DFT results

| compound | system | method | remark | log₁₀ of the equilibrium fractional surface coverage of the undissociated molecule at 250 °C, reactions excluded |
|---|---|---|---|---|
| a-HfO2 slab with 6.7 surface OH per nm² | tetrakis(dimethylamido)hafnium adsorbed on a full inhibitor layer of pivalic acid (bound by tBuCOOH + OH* → C5H9O2* + H2O; 3.3 per nm²), less one molecule per cell,, supercell area 1.19 nm², p_gas = 10 Pa | transition-state theory on ωB97M-V//r2SCAN+rVV10 | not checked against measurements; one patch of a glass that a learned potential made; with estimated vibrations | -4.7 |